First-principles data

[r²SCAN] Mo2Nb2W3 in No. 166: colour CIELAB (L*) = 80, colour CIELAB (a*) = 2, colour CIELAB (b*) = 2, colour CIELAB (C*) = 2
[r²SCAN] RhPt2Zn4 in I4/mmm: colour CIELAB (L*) = 81, colour CIELAB (a*) = 1, colour CIELAB (b*) = 2, colour CIELAB (C*) = 2